Simulation summary

formula & symmetry & system & method & remark & isotropic component of the ¹⁷⁷Hf hyperfine tensor [MHz] & ¹⁷⁷Hf anisotropic hyperfine parameter b (A∥ = a + 2b) [MHz] \\
\hline
monoclinic HfO2 & P21/c & complex of a S dopant on an O site and an O vacancy, charge -1, spin 1/2, on the O site with 3 Hf at a mean 2.08 Å and the O site with 3 Hf at a mean 2.08 Å, about C1 symmetry, nucleus: Hf with 6 O at 2.04 to 2.31 Å and 1 S at 2.40 Å, 4.46 Å from the atom with the most spin & PBEsol on HSE06 geometries & hardly checked against measurements for such a metal; this charge is never the stable one; the orbital term is left out, and may be large; the isotropic part lacks core polarization & 25.9 & 1.56 \\